{"compound": "Sc₃NiRh", "space_group": "#11", "method": "DFT-r2SCAN", "electric field gradient Vzz at Ni [×10²¹ V/m²]": -3.78, "η of the EFG at Ni": 0.35, "unsigned quadrupole coupling constant (QCC) of Ni [MHz]": 14.8, "maximum nickel nuclear quadrupole resonance (NQR) frequency [MHz]": 7.55, "electric field gradient Vzz at Rh [×10²¹ V/m²]": -10.5, "η of the EFG at Rh": 0.23}
{"compound": "Ti₄FeCo₅", "space_group": "#123", "method": "DFT-r2SCAN", "electric field gradient Vzz at Fe [×10²¹ V/m²]": -0.14, "η of the EFG at Fe": 0.00}
{"compound": "K₂U₂ZrS₆", "space_group": "#12", "method": "r2SCAN+rVV10", "electric field gradient Vzz at K [×10²¹ V/m²]": -1.70, "η of the EFG at K": 0.08, "unsigned quadrupole coupling constant (QCC) of K [MHz]": 2.47, "maximum potassium nuclear quadrupole resonance (NQR) frequency [MHz]": 1.24, "electric field gradient Vzz at Zr [×10²¹ V/m²]": -1.03, "η of the EFG at Zr": 0.51}
{"compound": "FrCuThTe3", "space_group": "Cmcm", "method": "r2SCAN+rVV10", "electric field gradient Vzz at Fr [×10²¹ V/m²]": 10.1, "η of the EFG at Fr": 0.96, "electric field gradient Vzz at Cu [×10²¹ V/m²]": -0.41, "η of the EFG at Cu": 0.86, "unsigned quadrupole coupling constant (QCC) of Cu [MHz]": 2.20, "maximum copper nuclear quadrupole resonance (NQR) frequency [MHz]": 1.22}
{"compound": "BaCu₂AlSe₄", "space_group": "#23", "method": "r2SCAN+rVV10", "electric field gradient Vzz at Se [×10²¹ V/m²]": -18.9, "η of the EFG at Se": 0.66}
{"compound": "Sc₆RhAg₅", "space_group": "#65", "method": "DFT-r2SCAN", "electric field gradient Vzz at Rh [×10²¹ V/m²]": -1.51, "η of the EFG at Rh": 0.60}
{"compound": "FeV₃O₈", "space_group": "#5", "method": "r2SCAN+U", "electric field gradient Vzz at Fe [×10²¹ V/m²]": 0.53, "η of the EFG at Fe": 0.05}
{"compound": "CsGa2H3P2O10", "space_group": "P21/c", "method": "DFT-r2SCAN", "electric field gradient Vzz at Cs [×10²¹ V/m²]": -9.64, "η of the EFG at Cs": 0.21, "unsigned quadrupole coupling constant (QCC) of Cs [MHz]": 0.799, "maximum cesium nuclear quadrupole resonance (NQR) frequency [MHz]": 0.171, "electric field gradient Vzz at Ga [×10²¹ V/m²]": 5.12, "η of the EFG at Ga": 0.69}
{"compound": "RbCoCr₂O₈", "space_group": "#2", "method": "r2SCAN+U", "electric field gradient Vzz at Rb [×10²¹ V/m²]": -3.41, "η of the EFG at Rb": 0.36, "unsigned quadrupole coupling constant (QCC) of Rb [MHz]": 11.0, "maximum rubidium nuclear quadrupole resonance (NQR) frequency [MHz]": 5.62, "electric field gradient Vzz at Co [×10²¹ V/m²]": -1.85, "η of the EFG at Co": 0.64}
{"compound": "Cs₂TeI₄Cl₂", "space_group": "#139", "method": "r2SCAN+rVV10", "electric field gradient Vzz at Cs [×10²¹ V/m²]": -0.97, "η of the EFG at Cs": 0.00, "unsigned quadrupole coupling constant (QCC) of Cs [MHz]": 0.080, "maximum cesium nuclear quadrupole resonance (NQR) frequency [MHz]": 0.017, "electric field gradient Vzz at Te [×10²¹ V/m²]": 20.5, "η of the EFG at Te": 0.00}
{"compound": "Ba₄YMo₃O₁₂", "space_group": "#71", "method": "r2SCAN+U", "electric field gradient Vzz at Ba [×10²¹ V/m²]": -2.32, "η of the EFG at Ba": 0.78, "unsigned quadrupole coupling constant (QCC) of Ba [MHz]": 13.3, "maximum barium nuclear quadrupole resonance (NQR) frequency [MHz]": 7.27, "electric field gradient Vzz at Y [×10²¹ V/m²]": 2.71, "η of the EFG at Y": 0.08}
{"compound": "La₂Rh₃Sn", "space_group": "#166", "method": "DFT-r2SCAN", "electric field gradient Vzz at Sn [×10²¹ V/m²]": -6.43, "η of the EFG at Sn": 0.00}
{"compound": "ScZrCr₄", "space_group": "#119", "method": "DFT-r2SCAN", "electric field gradient Vzz at Sc [×10²¹ V/m²]": 1.00, "η of the EFG at Sc": 0.00, "unsigned quadrupole coupling constant (QCC) of Sc [MHz]": 5.34, "maximum scandium nuclear quadrupole resonance (NQR) frequency [MHz]": 1.14, "electric field gradient Vzz at Zr [×10²¹ V/m²]": 4.71, "η of the EFG at Zr": 0.00}
{"compound": "Sc2ZrZn3", "space_group": "P4/mmm", "method": "DFT-r2SCAN", "electric field gradient Vzz at Sc [×10²¹ V/m²]": -0.77, "η of the EFG at Sc": 0.00, "unsigned quadrupole coupling constant (QCC) of Sc [MHz]": 4.10, "maximum scandium nuclear quadrupole resonance (NQR) frequency [MHz]": 0.878, "electric field gradient Vzz at Zr [×10²¹ V/m²]": 2.57, "η of the EFG at Zr": 0.00}
{"compound": "La₅Pd₅Ag₂", "space_group": "#12", "method": "DFT-r2SCAN", "electric field gradient Vzz at Ag [×10²¹ V/m²]": 11.9, "η of the EFG at Ag": 0.71}
{"compound": "Sr₄Cu₃Mn₂O₄S₄", "space_group": "#72", "method": "DFT-r2SCAN", "electric field gradient Vzz at Sr [×10²¹ V/m²]": 0.92, "η of the EFG at Sr": 0.81, "unsigned quadrupole coupling constant (QCC) of Sr [MHz]": 6.77, "maximum strontium nuclear quadrupole resonance (NQR) frequency [MHz]": 1.07, "electric field gradient Vzz at Mn [×10²¹ V/m²]": 8.68, "η of the EFG at Mn": 0.17}